Relaxed structures from a DFT study of Nb on Si's site at the Si core of the basal 30° Shockley partial in SiC (P63mc)

They can include metastable forms and reference structures, such as a clean host or a free molecule. Learned potentials proposed many of the starting structures, and made any amorphous part.

The defect in the perfect supercell (C448NbSi447, charge +1), relaxed in r2SCAN:
896
Lattice="18.6574 -20.1532 -1.5388 18.6574 20.1532 1.5388 0 0 12.3107" pbc="T T T"
Si 17.763 -17.623 0
C 17.768 -15.735 0
Si 15.99 -15.111 0
Si 21.325 -15.11 0
C 15.992 -13.225 0
C 21.323 -13.225 0
Si 14.215 -12.594 0
Si 19.546 -12.592 0
Si 24.877 -12.594 0
C 14.216 -10.701 0
C 19.546 -10.7 0
C 24.876 -10.701 0
Si 10.664 -10.079 0
Si 15.993 -10.076 0
Si 21.323 -10.075 0
Si 26.652 -10.077 0
C 10.664 -8.19 0
C 15.993 -8.188 0
C 21.323 -8.188 0
C 26.652 -8.189 0
Si 7.114 -7.563 -0.001
Si 12.441 -7.558 0
Si 17.77 -7.556 0
Si 23.099 -7.557 0
Si 28.427 -7.559 0
C 7.115 -5.667 -0.001
C 12.441 -5.663 0
C 17.77 -5.662 0
C 23.099 -5.663 0
C 28.428 -5.664 0
Si 5.344 -5.047 -0.004
Si 10.667 -5.04 0
Si 15.994 -5.039 0
Si 21.322 -5.039 0
Si 26.65 -5.04 0
Si 31.977 -5.042 0
C 5.357 -3.155 -0.01
C 10.666 -3.151 0
C 15.994 -3.15 0
C 21.322 -3.15 0
C 26.651 -3.151 0
C 31.978 -3.152 -0.001
Si 3.6 -2.516 -0.028
Si 8.894 -2.52 -0.001
Si 14.218 -2.519 0
Si 19.546 -2.519 0
Si 24.874 -2.52 0
Si 30.198 -2.52 0
C 3.562 -0.623 -0.002
C 8.888 -0.625 0
C 14.217 -0.625 0
C 19.546 -0.625 0
C 24.875 -0.625 0
C 30.204 -0.625 0
C 35.532 -0.623 -0.004
Si 10.666 -0.001 0
Si 15.994 -0.001 0
Si 21.322 -0.001 0
Si 26.651 -0.001 0
Si 31.977 0.001 -0.001
C 18.59 16.957 1.428
C 18.653 -18.248 1.546
Si 20.437 -17.624 1.543
C 15.103 -15.738 1.539
C 20.435 -15.735 1.539
Si 18.657 -15.109 1.54
C 13.327 -13.227 1.539
C 18.657 -13.225 1.539
C 23.988 -13.225 1.539
Si 16.88 -12.593 1.539
Si 22.212 -12.593 1.539
C 11.551 -10.702 1.539
C 16.881 -10.7 1.539
C 22.211 -10.7 1.539
Si 13.328 -10.077 1.539
Si 18.658 -10.075 1.539
Si 23.988 -10.076 1.539
C 7.999 -8.191 1.539
C 13.328 -8.189 1.539
C 18.658 -8.188 1.539
C 23.987 -8.188 1.539
C 29.317 -8.19 1.539
Si 9.778 -7.56 1.539
Si 15.106 -7.557 1.539
Si 20.434 -7.556 1.539
Si 25.763 -7.558 1.539
C 9.777 -5.664 1.539
C 15.106 -5.663 1.539
C 20.434 -5.662 1.539
C 25.764 -5.663 1.539
C 31.093 -5.665 1.539
Si 8.004 -5.042 1.539
Si 13.33 -5.039 1.539
Si 18.658 -5.038 1.539
Si 23.986 -5.039 1.539
Si 29.314 -5.041 1.539
C 8.005 -3.153 1.539
C 13.33 -3.151 1.539
C 18.658 -3.15 1.539
C 23.987 -3.151 1.539
C 29.315 -3.152 1.539
Si 6.236 -2.519 1.539
Si 11.555 -2.52 1.539
Si 16.882 -2.519 1.539
Si 22.21 -2.519 1.539
Si 27.537 -2.52 1.539
Si 32.856 -2.519 1.539
C 6.224 -0.625 1.539
C 11.552 -0.625 1.539
C 16.881 -0.625 1.539
C 22.211 -0.625 1.539
C 27.54 -0.625 1.539
C 32.869 -0.625 1.539
C 0.889 -0.509 1.539
Si 2.708 0.032 1.539
Si 8.005 0 1.539
Si 13.33 -0.001 1.539
Si 18.658 -0.001 1.539
Si 23.987 -0.001 1.539
Si 29.314 -0.001 1.539
Si 34.639 0.006 1.539
C 2.675 1.905 1.539
C 7.998 1.888 1.539
C 13.328 1.887 1.539
C 18.658 1.888 1.539
C 23.988 1.887 1.539
C 29.318 1.887 1.539
C 34.648 1.889 1.539
Si 4.455 2.531 1.539
Si 9.777 2.519 1.539
Si 15.105 2.518 1.539
Si 20.434 2.517 1.539
Si 25.764 2.518 1.539
Si 31.092 2.52 1.539
C 4.445 4.42 1.539
C 9.773 4.413 1.539
C 15.104 4.413 1.539
C 20.435 4.413 1.539
C 25.765 4.413 1.539
C 31.096 4.414 1.539
Si 7.998 5.039 1.539
Si 13.327 5.036 1.539
Si 18.658 5.035 1.539
Si 23.988 5.035 1.539
Si 29.318 5.037 1.539
C 7.996 6.926 1.539
C 13.326 6.925 1.539
C 18.657 6.924 1.539
C 23.989 6.925 1.538
C 29.32 6.926 1.539
Si 11.549 7.556 1.539
Si 16.88 7.553 1.539
Si 22.212 7.553 1.538
Si 27.543 7.555 1.539
C 16.88 9.449 1.539
C 22.213 9.449 1.538
C 11.548 9.451 1.539
C 27.544 9.45 1.538
Si 13.324 10.072 1.539
Si 18.657 10.067 1.538
Si 23.992 10.069 1.537
C 13.325 11.962 1.539
C 18.656 11.96 1.537
C 23.993 11.959 1.536
Si 15.099 12.589 1.538
Si 20.436 12.58 1.536
C 15.101 14.488 1.538
C 20.435 14.484 1.537
Si 18.645 15.063 1.521
Si 16.831 17.638 1.518
Si 18.635 -20.12 1.574
Si 17.762 -17.621 3.086
C 17.767 -15.733 3.08
Si 15.989 -15.11 3.079
Si 21.324 -15.111 3.079
C 15.992 -13.225 3.078
C 21.323 -13.225 3.078
Si 14.215 -12.594 3.078
Si 19.546 -12.592 3.078
Si 24.877 -12.594 3.078
C 14.216 -10.701 3.078
C 19.546 -10.7 3.078
C 24.876 -10.701 3.078
Si 10.664 -10.079 3.078
Si 15.993 -10.076 3.078
Si 21.323 -10.075 3.078
Si 26.652 -10.077 3.078
C 10.664 -8.19 3.078
C 15.993 -8.188 3.078
C 21.323 -8.188 3.078
C 26.652 -8.189 3.078
Si 7.114 -7.563 3.078
Si 12.441 -7.558 3.078
Si 17.77 -7.556 3.078
Si 23.099 -7.557 3.078
Si 28.427 -7.559 3.078
C 7.115 -5.666 3.079
C 12.441 -5.663 3.078
C 17.77 -5.662 3.078
C 23.099 -5.663 3.078
C 28.428 -5.664 3.078
Si 5.344 -5.047 3.081
Si 10.667 -5.04 3.078
Si 15.994 -5.039 3.078
Si 21.322 -5.038 3.078
Si 26.65 -5.04 3.078
Si 31.977 -5.042 3.078
C 5.357 -3.155 3.087
C 10.666 -3.151 3.078
C 15.994 -3.15 3.078
C 21.322 -3.15 3.078
C 26.651 -3.151 3.078
C 31.978 -3.152 3.079
Si 3.6 -2.516 3.106
Si 8.894 -2.52 3.079
Si 14.218 -2.519 3.078
Si 19.546 -2.519 3.078
Si 24.874 -2.52 3.078
Si 30.198 -2.52 3.078
C 3.562 -0.623 3.08
C 8.888 -0.625 3.078
C 14.217 -0.625 3.078
C 19.546 -0.624 3.078
C 24.875 -0.625 3.078
C 30.204 -0.625 3.078
C 35.532 -0.623 3.082
Si 5.346 0.005 3.08
Si 10.666 -0.001 3.078
Si 15.994 -0.001 3.078
Si 21.322 -0.001 3.078
Si 26.651 -0.001 3.078
Si 31.977 0.001 3.079
C 5.335 1.89 3.078
C 10.663 1.887 3.078
C 15.993 1.887 3.078
C 21.323 1.888 3.078
C 26.653 1.887 3.078
C 31.983 1.888 3.078
Si 7.114 2.522 3.079
Si 12.441 2.518 3.078
Si 17.77 2.518 3.078
Si 23.099 2.518 3.078
Si 28.428 2.519 3.078
Si 33.756 2.523 3.079
C 7.109 4.415 3.078
C 12.438 4.413 3.078
C 17.769 4.413 3.078
C 23.1 4.413 3.078
C 28.431 4.413 3.078
Si 5.334 5.042 3.079
Si 10.662 5.037 3.078
Si 15.992 5.035 3.078
Si 21.323 5.035 3.078
Si 26.653 5.036 3.078
Si 31.982 5.039 3.078
C 10.661 6.925 3.078
C 15.992 6.924 3.078
C 21.323 6.925 3.078
C 26.655 6.925 3.078
Si 8.884 7.557 3.078
Si 14.214 7.554 3.078
Si 19.546 7.552 3.078
Si 24.878 7.554 3.077
Si 30.207 7.557 3.078
C 14.214 9.45 3.078
C 19.547 9.449 3.078
C 24.879 9.449 3.077
C 8.883 9.451 3.078
Si 10.659 10.074 3.078
Si 15.99 10.069 3.078
Si 21.325 10.067 3.078
Si 26.656 10.072 3.078
C 15.989 11.96 3.078
C 21.326 11.961 3.078
Si 12.435 12.592 3.078
Si 17.764 12.58 3.078
Si 23.111 12.578 3.077
C 17.765 14.484 3.078
C 23.118 14.472 3.078
Si 15.982 15.108 3.078
Si 21.347 15.064 3.078
C 15.985 17.003 3.078
C 21.456 16.957 3.078
Nb 19.547 17.631 3.077
Si 18.652 -20.147 4.624
C 18.656 -18.262 4.618
Si 20.434 -17.629 4.618
C 15.103 -15.738 4.617
C 20.434 -15.738 4.617
Si 18.657 -15.109 4.618
C 13.327 -13.227 4.617
C 18.658 -13.224 4.617
C 23.988 -13.227 4.617
Si 16.88 -12.593 4.617
Si 22.212 -12.593 4.617
C 11.551 -10.702 4.617
C 16.881 -10.7 4.617
C 22.211 -10.7 4.617
Si 13.328 -10.077 4.617
Si 18.658 -10.075 4.617
Si 23.988 -10.076 4.617
C 7.999 -8.191 4.617
C 13.329 -8.189 4.617
C 18.658 -8.188 4.617
C 23.987 -8.188 4.617
C 29.317 -8.19 4.617
Si 9.777 -7.56 4.617
Si 15.106 -7.557 4.617
Si 20.434 -7.556 4.617
Si 25.763 -7.558 4.617
C 9.777 -5.664 4.617
C 15.106 -5.663 4.617
C 20.434 -5.662 4.617
C 25.763 -5.663 4.617
C 31.092 -5.665 4.617
Si 8.004 -5.042 4.618
Si 13.33 -5.039 4.617
Si 18.658 -5.038 4.617
Si 23.986 -5.039 4.617
Si 29.314 -5.041 4.617
C 8.007 -3.152 4.619
C 13.33 -3.151 4.617
C 18.658 -3.15 4.617
C 23.987 -3.151 4.617
C 29.314 -3.152 4.617
Si 6.239 -2.519 4.625
Si 11.555 -2.52 4.617
Si 16.882 -2.519 4.617
Si 22.21 -2.519 4.617
Si 27.537 -2.52 4.617
Si 32.852 -2.52 4.623
C 0.888 -0.622 4.621
C 6.225 -0.625 4.619
C 11.552 -0.625 4.617
C 16.881 -0.625 4.617
C 22.211 -0.625 4.617
C 27.54 -0.625 4.617
C 32.867 -0.625 4.618
Si 2.671 0.006 4.622
Si 8.004 0.001 4.618
Si 13.33 -0.001 4.617
Si 18.658 -0.001 4.617
Si 23.986 -0.001 4.617
Si 29.314 -0.001 4.617
Si 34.638 0.005 4.625
C 2.666 1.889 4.617
C 7.999 1.888 4.617
C 13.328 1.887 4.617
C 18.658 1.888 4.617
C 23.988 1.887 4.617
C 29.317 1.887 4.617
C 34.647 1.89 4.618
Si 4.446 2.523 4.618
Si 9.777 2.519 4.617
Si 15.105 2.518 4.617
Si 20.434 2.517 4.617
Si 25.764 2.518 4.617
Si 31.092 2.52 4.617
C 4.443 4.415 4.616
C 9.773 4.413 4.617
C 15.104 4.413 4.617
C 20.435 4.413 4.617
C 25.765 4.413 4.617
C 31.096 4.414 4.617
Si 7.998 5.039 4.617
Si 13.327 5.036 4.617
Si 18.658 5.035 4.617
Si 23.988 5.035 4.617
Si 29.318 5.037 4.617
C 7.996 6.926 4.617
C 13.326 6.925 4.617
C 18.658 6.924 4.617
C 23.989 6.925 4.617
C 29.32 6.926 4.617
Si 11.549 7.556 4.617
Si 16.88 7.553 4.617
Si 22.212 7.553 4.617
Si 27.543 7.555 4.617
C 16.88 9.449 4.617
C 22.213 9.449 4.617
C 11.548 9.451 4.617
C 27.544 9.45 4.617
Si 13.324 10.072 4.617
Si 18.657 10.067 4.617
Si 23.992 10.069 4.617
C 13.325 11.962 4.617
C 18.656 11.96 4.618
C 23.993 11.959 4.619
Si 15.099 12.589 4.617
Si 20.436 12.581 4.619
C 15.101 14.488 4.617
C 20.435 14.485 4.618
Si 18.645 15.064 4.635
Si 16.831 17.637 4.638
C 18.59 16.957 4.727
Si 17.765 -17.628 6.155
C 17.768 -15.737 6.155
Si 15.99 -15.112 6.155
Si 21.324 -15.112 6.155
C 15.992 -13.225 6.155
C 21.323 -13.226 6.155
Si 14.215 -12.594 6.155
Si 19.547 -12.592 6.155
Si 24.877 -12.595 6.155
C 14.216 -10.701 6.155
C 19.546 -10.699 6.155
C 24.876 -10.701 6.155
Si 10.664 -10.078 6.156
Si 15.993 -10.076 6.155
Si 21.323 -10.075 6.155
Si 26.652 -10.078 6.155
C 10.664 -8.19 6.156
C 15.993 -8.188 6.155
C 21.323 -8.188 6.155
C 26.652 -8.189 6.155
Si 7.112 -7.561 6.155
Si 12.441 -7.558 6.156
Si 17.77 -7.556 6.155
Si 23.099 -7.557 6.156
Si 28.427 -7.559 6.155
C 7.111 -5.664 6.155
C 12.441 -5.663 6.156
C 17.77 -5.662 6.155
C 23.099 -5.663 6.155
C 28.427 -5.664 6.155
Si 5.337 -5.042 6.156
Si 10.667 -5.04 6.156
Si 15.994 -5.039 6.155
Si 21.322 -5.038 6.155
Si 26.65 -5.04 6.155
Si 31.976 -5.043 6.157
C 5.336 -3.152 6.156
C 10.667 -3.151 6.156
C 15.994 -3.15 6.155
C 21.322 -3.15 6.155
C 26.65 -3.151 6.155
C 31.973 -3.153 6.159
Si 3.564 -2.519 6.162
Si 8.895 -2.52 6.157
Si 14.219 -2.519 6.155
Si 19.546 -2.519 6.155
Si 24.873 -2.52 6.155
Si 30.197 -2.52 6.157
C 3.557 -0.625 6.156
C 8.888 -0.625 6.156
C 14.217 -0.625 6.155
C 19.546 -0.625 6.155
C 24.875 -0.625 6.155
C 30.203 -0.625 6.156
C 35.535 -0.625 6.156
Si 5.337 0.002 6.157
Si 10.666 -0.001 6.156
Si 15.994 -0.001 6.155
Si 21.322 -0.001 6.155
Si 26.65 -0.001 6.155
Si 31.976 0.001 6.157
C 5.332 1.888 6.155
C 10.663 1.887 6.156
C 15.993 1.887 6.155
C 21.323 1.888 6.155
C 26.652 1.887 6.155
C 31.981 1.888 6.156
Si 7.111 2.521 6.156
Si 12.441 2.518 6.155
Si 17.77 2.518 6.155
Si 23.099 2.518 6.155
Si 28.428 2.519 6.155
Si 33.755 2.523 6.157
C 7.108 4.414 6.155
C 12.438 4.413 6.155
C 17.769 4.413 6.155
C 23.1 4.413 6.155
C 28.43 4.413 6.155
Si 5.332 5.04 6.156
Si 10.662 5.037 6.156
Si 15.992 5.035 6.155
Si 21.323 5.035 6.155
Si 26.653 5.036 6.155
Si 31.982 5.039 6.156
C 10.661 6.925 6.155
C 15.992 6.924 6.155
C 21.323 6.925 6.155
C 26.655 6.925 6.155
Si 8.884 7.557 6.156
Si 14.214 7.554 6.155
Si 19.546 7.552 6.155
Si 24.878 7.554 6.156
Si 30.207 7.557 6.155
C 14.213 9.449 6.155
C 19.547 9.449 6.155
C 24.879 9.449 6.156
C 8.883 9.451 6.155
Si 10.659 10.074 6.155
Si 15.989 10.068 6.156
Si 21.324 10.069 6.156
Si 26.656 10.073 6.156
C 15.988 11.958 6.156
C 21.325 11.961 6.157
Si 12.434 12.592 6.156
Si 17.763 12.577 6.162
Si 23.104 12.589 6.156
C 17.759 14.471 6.168
C 23.102 14.488 6.155
Si 15.98 15.105 6.16
Si 21.328 15.107 6.16
C 15.969 16.998 6.169
C 21.326 17.003 6.157
Si 19.55 17.638 6.201
Si 18.652 -20.147 7.687
C 18.656 -18.262 7.693
Si 20.434 -17.629 7.693
C 15.103 -15.738 7.694
C 20.434 -15.738 7.694
Si 18.657 -15.109 7.693
C 13.327 -13.227 7.694
C 18.658 -13.224 7.694
C 23.988 -13.227 7.694
Si 16.88 -12.593 7.694
Si 22.212 -12.593 7.694
C 11.551 -10.702 7.694
C 16.881 -10.7 7.694
C 22.211 -10.7 7.694
Si 13.328 -10.077 7.694
Si 18.658 -10.075 7.694
Si 23.987 -10.076 7.694
C 7.999 -8.19 7.694
C 13.329 -8.189 7.694
C 18.658 -8.188 7.694
C 23.987 -8.188 7.694
C 29.316 -8.191 7.694
Si 9.777 -7.559 7.694
Si 15.106 -7.557 7.694
Si 20.434 -7.556 7.694
Si 25.763 -7.558 7.694
C 9.776 -5.664 7.694
C 15.106 -5.663 7.694
C 20.435 -5.662 7.694
C 25.763 -5.663 7.694
C 31.09 -5.666 7.694
Si 8.002 -5.041 7.694
Si 13.331 -5.039 7.694
Si 18.658 -5.038 7.694
Si 23.986 -5.039 7.694
Si 29.312 -5.041 7.694
C 8.001 -3.151 7.694
C 13.331 -3.151 7.694
C 18.658 -3.15 7.694
C 23.987 -3.15 7.694
C 29.311 -3.152 7.694
Si 6.228 -2.519 7.694
Si 11.557 -2.52 7.694
Si 16.882 -2.519 7.694
Si 22.21 -2.519 7.694
Si 27.535 -2.52 7.694
Si 32.862 -2.52 7.694
C 0.889 -0.625 7.694
C 6.222 -0.625 7.694
C 11.553 -0.625 7.694
C 16.881 -0.625 7.694
C 22.211 -0.625 7.694
C 27.539 -0.625 7.694
C 32.869 -0.626 7.694
Si 2.668 0.003 7.694
Si 8.002 0 7.694
Si 13.33 -0.001 7.694
Si 18.658 -0.001 7.694
Si 23.986 -0.001 7.694
Si 29.313 0 7.694
Si 34.642 0.002 7.694
C 2.666 1.889 7.694
C 7.998 1.888 7.694
C 13.328 1.887 7.694
C 18.658 1.887 7.694
C 23.988 1.887 7.694
C 29.317 1.888 7.694
C 34.647 1.889 7.694
Si 4.445 2.522 7.694
Si 9.776 2.519 7.694
Si 15.105 2.518 7.694
Si 20.434 2.517 7.694
Si 25.764 2.518 7.694
Si 31.091 2.521 7.694
C 4.442 4.414 7.694
C 9.773 4.413 7.694
C 15.104 4.413 7.694
C 20.435 4.413 7.694
C 25.765 4.413 7.694
C 31.095 4.414 7.694
Si 7.997 5.038 7.694
Si 13.327 5.036 7.694
Si 18.658 5.034 7.694
Si 23.988 5.035 7.694
Si 29.317 5.038 7.694
C 7.996 6.926 7.694
C 13.326 6.925 7.694
C 18.658 6.924 7.694
C 23.989 6.925 7.694
C 29.32 6.926 7.694
Si 11.549 7.555 7.694
Si 16.88 7.553 7.694
Si 22.212 7.553 7.694
Si 27.543 7.556 7.694
C 16.88 9.448 7.694
C 22.213 9.45 7.694
C 11.548 9.45 7.694
C 27.544 9.451 7.694
Si 13.324 10.072 7.694
Si 18.658 10.067 7.695
Si 23.991 10.072 7.694
C 13.323 11.961 7.694
C 18.658 11.957 7.696
C 23.99 11.963 7.694
Si 15.098 12.588 7.696
Si 20.435 12.588 7.695
C 15.097 14.485 7.696
C 20.434 14.488 7.694
Si 18.655 15.104 7.7
C 18.652 16.997 7.71
Si 16.871 17.634 7.7
Si 17.762 -17.621 9.225
C 17.767 -15.733 9.231
Si 15.989 -15.11 9.232
Si 21.324 -15.111 9.232
C 15.992 -13.225 9.233
C 21.323 -13.225 9.233
Si 14.215 -12.594 9.233
Si 19.546 -12.592 9.233
Si 24.877 -12.594 9.233
C 14.216 -10.701 9.233
C 19.546 -10.7 9.233
C 24.876 -10.701 9.233
Si 10.664 -10.078 9.233
Si 15.993 -10.076 9.233
Si 21.323 -10.075 9.233
Si 26.652 -10.078 9.233
C 10.664 -8.19 9.233
C 15.993 -8.188 9.233
C 21.323 -8.188 9.233
C 26.652 -8.189 9.233
Si 7.112 -7.561 9.233
Si 12.441 -7.558 9.233
Si 17.77 -7.556 9.233
Si 23.099 -7.557 9.233
Si 28.427 -7.559 9.233
C 7.111 -5.664 9.233
C 12.441 -5.663 9.233
C 17.77 -5.662 9.233
C 23.099 -5.663 9.233
C 28.427 -5.664 9.233
Si 5.337 -5.042 9.231
Si 10.667 -5.04 9.232
Si 15.994 -5.039 9.233
Si 21.322 -5.038 9.233
Si 26.65 -5.04 9.233
Si 31.976 -5.043 9.232
C 5.336 -3.152 9.232
C 10.667 -3.151 9.232
C 15.994 -3.15 9.233
C 21.322 -3.15 9.233
C 26.65 -3.151 9.233
C 31.973 -3.153 9.229
Si 3.564 -2.519 9.226
Si 8.895 -2.52 9.231
Si 14.219 -2.519 9.233
Si 19.546 -2.519 9.233
Si 24.873 -2.52 9.233
Si 30.197 -2.52 9.231
C 3.557 -0.625 9.232
C 8.888 -0.625 9.232
C 14.217 -0.625 9.233
C 19.546 -0.625 9.233
C 24.875 -0.625 9.233
C 30.203 -0.625 9.233
C 35.535 -0.625 9.232
Si 5.337 0.002 9.232
Si 10.666 -0.001 9.233
Si 15.994 -0.001 9.233
Si 21.322 -0.001 9.233
Si 26.65 -0.001 9.233
Si 31.976 0.001 9.231
C 5.332 1.888 9.233
C 10.663 1.887 9.233
C 15.993 1.887 9.233
C 21.323 1.887 9.233
C 26.652 1.887 9.233
C 31.982 1.888 9.233
Si 7.111 2.521 9.233
Si 12.441 2.518 9.233
Si 17.77 2.517 9.233
Si 23.099 2.518 9.233
Si 28.428 2.519 9.233
Si 33.755 2.523 9.231
C 7.108 4.414 9.233
C 12.438 4.413 9.233
C 17.769 4.413 9.233
C 23.1 4.412 9.233
C 28.43 4.413 9.233
Si 5.332 5.04 9.233
Si 10.662 5.037 9.233
Si 15.992 5.035 9.233
Si 21.323 5.035 9.233
Si 26.653 5.036 9.233
Si 31.982 5.039 9.233
C 10.661 6.925 9.233
C 15.992 6.924 9.233
C 21.324 6.924 9.233
C 26.654 6.925 9.233
Si 8.884 7.557 9.233
Si 14.214 7.554 9.233
Si 19.547 7.552 9.233
Si 24.878 7.555 9.233
Si 30.207 7.557 9.233
C 14.214 9.449 9.233
C 19.547 9.447 9.233
C 8.883 9.451 9.233
C 24.878 9.45 9.233
Si 10.659 10.074 9.233
Si 15.99 10.069 9.233
Si 21.324 10.07 9.233
Si 26.656 10.073 9.233
C 15.99 11.96 9.233
C 21.324 11.962 9.233
Si 12.433 12.592 9.233
Si 17.766 12.586 9.233
Si 23.102 12.591 9.233
C 17.765 14.484 9.233
C 23.101 14.489 9.233
Si 15.985 15.108 9.233
Si 21.326 15.11 9.233
C 15.985 16.999 9.233
C 21.324 17.001 9.233
Si 19.548 17.634 9.233
Si 18.635 -20.121 10.737
C 18.653 -18.248 10.765
Si 20.437 -17.624 10.768
C 15.103 -15.738 10.772
C 20.435 -15.735 10.772
Si 18.657 -15.109 10.771
C 13.327 -13.227 10.772
C 18.658 -13.225 10.772
C 23.988 -13.225 10.772
Si 16.88 -12.593 10.772
Si 22.212 -12.593 10.772
C 11.551 -10.702 10.772
C 16.881 -10.7 10.772
C 22.211 -10.7 10.772
Si 13.328 -10.077 10.772
Si 18.658 -10.075 10.772
Si 23.988 -10.076 10.772
C 7.999 -8.191 10.771
C 13.329 -8.189 10.772
C 18.658 -8.188 10.772
C 23.987 -8.188 10.772
C 29.317 -8.19 10.772
Si 9.777 -7.56 10.771
Si 15.106 -7.557 10.772
Si 20.434 -7.556 10.772
Si 25.763 -7.558 10.772
C 9.777 -5.664 10.771
C 15.106 -5.663 10.772
C 20.434 -5.662 10.772
C 25.763 -5.663 10.772
C 31.092 -5.665 10.772
Si 8.004 -5.042 10.77
Si 13.33 -5.039 10.772
Si 18.658 -5.038 10.772
Si 23.986 -5.039 10.772
Si 29.314 -5.041 10.772
C 8.007 -3.152 10.769
C 13.33 -3.151 10.772
C 18.658 -3.15 10.772
C 23.987 -3.151 10.772
C 29.314 -3.152 10.772
Si 6.239 -2.519 10.763
Si 11.555 -2.52 10.771
Si 16.882 -2.519 10.772
Si 22.21 -2.519 10.772
Si 27.537 -2.52 10.772
Si 32.852 -2.52 10.765
C 0.888 -0.622 10.767
C 6.225 -0.625 10.77
C 11.552 -0.625 10.772
C 16.881 -0.625 10.772
C 22.211 -0.625 10.772
C 27.54 -0.625 10.772
C 32.867 -0.625 10.77
Si 2.671 0.006 10.766
Si 8.004 0.001 10.771
Si 13.33 -0.001 10.772
Si 18.658 -0.001 10.772
Si 23.986 -0.001 10.772
Si 29.314 -0.001 10.772
Si 34.638 0.005 10.764
C 2.666 1.889 10.772
C 7.999 1.888 10.771
C 13.328 1.887 10.772
C 18.658 1.888 10.772
C 23.988 1.887 10.772
C 29.317 1.887 10.772
C 34.647 1.89 10.77
Si 4.446 2.523 10.771
Si 9.777 2.519 10.771
Si 15.105 2.518 10.772
Si 20.434 2.517 10.772
Si 25.764 2.518 10.772
Si 31.092 2.52 10.772
C 4.443 4.415 10.772
C 9.773 4.413 10.772
C 15.104 4.413 10.772
C 20.435 4.413 10.772
C 25.765 4.413 10.772
C 31.096 4.414 10.772
Si 7.998 5.039 10.771
Si 13.327 5.036 10.772
Si 18.658 5.034 10.772
Si 23.988 5.035 10.772
Si 29.318 5.037 10.772
C 7.996 6.926 10.772
C 13.326 6.925 10.772
C 18.658 6.924 10.772
C 23.989 6.925 10.771
C 29.32 6.926 10.772
Si 11.549 7.555 10.772
Si 16.88 7.553 10.772
Si 22.212 7.553 10.771
Si 27.543 7.556 10.772
C 16.88 9.448 10.772
C 22.213 9.45 10.771
C 11.548 9.45 10.772
C 27.544 9.451 10.771
Si 13.324 10.072 10.772
Si 18.658 10.067 10.771
Si 23.991 10.072 10.771
C 13.323 11.961 10.772
C 18.658 11.957 10.77
C 23.99 11.963 10.771
Si 15.098 12.588 10.771
Si 20.435 12.588 10.771
C 15.097 14.485 10.77
C 20.433 14.488 10.771
Si 18.655 15.104 10.766
C 18.652 16.998 10.755
Si 16.871 17.634 10.766
Si 5.346 0.005 12.308
C 5.335 1.89 12.31
C 10.663 1.887 12.311
C 15.993 1.887 12.311
C 21.323 1.888 12.311
C 26.653 1.887 12.311
C 31.983 1.888 12.311
Si 7.114 2.522 12.31
Si 12.441 2.518 12.311
Si 17.77 2.518 12.311
Si 23.099 2.518 12.311
Si 28.428 2.519 12.311
Si 33.756 2.523 12.31
C 7.109 4.415 12.311
C 12.438 4.413 12.311
C 17.769 4.413 12.311
C 23.1 4.413 12.311
C 28.431 4.413 12.311
Si 5.334 5.042 12.31
Si 10.662 5.037 12.311
Si 15.992 5.035 12.311
Si 21.323 5.035 12.311
Si 26.653 5.036 12.311
Si 31.982 5.039 12.311
C 10.661 6.925 12.311
C 15.991 6.924 12.311
C 21.323 6.924 12.31
C 26.655 6.925 12.311
Si 8.884 7.557 12.311
Si 14.214 7.554 12.311
Si 19.546 7.552 12.31
Si 24.878 7.554 12.31
Si 30.207 7.557 12.311
C 14.213 9.449 12.311
C 19.547 9.449 12.31
C 24.879 9.449 12.309
C 8.883 9.451 12.311
Si 10.659 10.074 12.311
Si 15.989 10.068 12.31
Si 21.325 10.069 12.31
Si 26.657 10.073 12.31
C 15.988 11.958 12.31
C 21.325 11.961 12.309
Si 12.434 12.592 12.31
Si 17.763 12.577 12.304
Si 23.104 12.589 12.309
C 17.759 14.471 12.298
C 23.102 14.488 12.311
Si 15.98 15.105 12.306
Si 21.328 15.107 12.306
C 15.969 16.998 12.297
C 21.326 17.003 12.308
Si 19.55 17.638 12.265
